Computed values

DFT-r2SCAN predicts that a neutral Sb-on-P antisite defect (Sb_P) (site 2 of 3) in ordered In0.5Al0.5P0.5Sb0.5 (space group Pmm2) (vs. pure elements, 24 atoms/cell) has a defect formation enthalpy ΔHf of 0.71 eV.